Simulation summary

Formula  Case  Theory  Remark  Result
vacuum-separated HfO2 (100) slab containing 4 cation planes and constructed from the nonpolar orthorhombic structure (space group Pbcn)  pristine surface, indexed using lattice parameters 4.9, 5.7 and 5.2 Å  one-shot HSE06 on r2SCAN+rVV10 orbitals and geometries  this method missed its lab check; the k-mesh can miss a band edge  ionisation energy I from bulk Ev (mean of top and bottom faces) 8.89 eV
vacuum-separated Hf0.5Zr0.5O2 (011) slab containing 7 cation layers and constructed from the monoclinic structure (space group P21/c)  plane-by-plane Hf/Zr ordering, uncovered surfaces  one-shot HSE06 on r2SCAN+rVV10 orbitals and geometries  this method missed its lab check; the k-mesh can miss a band edge  ionization energy from the bulk VBM at the surface with the higher vacuum level 7.46 eV; ionisation energy I from bulk Ev at the face with lower E_vac 7.06 eV
vacuum-separated ZrO2 (-101) slab containing 8 cation layers and constructed from the monoclinic structure (space group P21/c)  2 Cl in place of one O, substitution density 1 per 35 Å² on each surface  r2SCAN+rVV10  the same calculation in HSE06 missed its lab check; the k-mesh can miss a band edge  ionisation energy I from bulk Ev (mean of top and bottom faces) 9.00 eV